Computed values

Task: estimate the G₀W₀@r2SCAN (with r2SCAN's spin-orbit coupling added) result for Br2ClI3NbTl (P1).
Answer: calculated least direct gap by G0W0 with spin-orbit coupling 1.68 eV and calculated excess of the least direct gap over the band gap by G0W0 with spin-orbit coupling 0.00 eV

Task: estimate the r2SCAN meta-GGA result for Al3Ni2Si (P-4m2).
Answer: net moment 0.00 μB/atom

Q: What does r2SCAN+U give for scheelite-type MoO4Sr (I4_1/a)?
A: The energy of formation is -2.68 eV/atom.
As measured, it has a formation enthalpy of -2.6966 eV/atom (298 K).

Task: estimate the DFT (PBEsol) result for BiP(001) (C2/m).
Answer: work function 4.16 eV

Task: estimate the r2SCAN meta-GGA result for AlFe5S8 (P3m1).
Answer: energy of formation -0.63 eV/atom

Task: estimate the r2SCAN+rVV10 result for CaMgTe2 (R-3m).
Answer: shear modulus 28 GPa and Young's modulus 71 GPa

Task: estimate the r2SCAN with independent particles and HSEsol's gap, at 1064 nm result for As4HgSi2Zn (Pc) (gap: own, wavelength: 1064, thickness: 500).
Answer: refractive index at 1064 nm, if that lies below the direct gap 3.54 and birefringence at 1064 nm, if that lies below the direct gap 0.059

Task: estimate the r2SCAN meta-GGA result for B6HfTi2 (P6/mmm).
Answer: energy of formation -1.10 eV/atom

Task: estimate the r2SCAN+U result for O6Pt2Ti (Pnma).
Answer: lattice thermal conductivity along a at 300 K by the Boltzmann equation in r2SCAN+U 18.48 W/(m K), lattice thermal conductivity along b at 300 K by the Boltzmann equation in r2SCAN+U 38.39 W/(m K), lattice thermal conductivity along c at 300 K by the Boltzmann equation in r2SCAN+U 15.44 W/(m K), lattice thermal conductivity in its best direction at 300 K by the Boltzmann equation in r2SCAN+U 38.39 W/(m K), free path beyond which half of the heat is carried at 300 K by the Boltzmann equation in r2SCAN+U 130.2 nm and mean lattice thermal conductivity with one isotope of each element at 300 K by the Boltzmann equation in r2SCAN+U 24.28 W/(m K)

Task: estimate the r2SCAN+rVV10 result for LiAgBeSiTe4 (I-4).
Answer: volume 27.2 Å³/atom

Q: What does r2SCAN with the gap of HSE06, with independent particles give for BiCdClO2 (Pnma)?
A: The film's extinction coefficient k at 193 nm is 0.90 and the film's refractive index n at 193 nm is 2.24.

Task: estimate the r2SCAN+rVV10 result for GaInSe2Si(10-18) (P3m1) (remark: may be polar).
Answer: surface energy 0.74 J/m2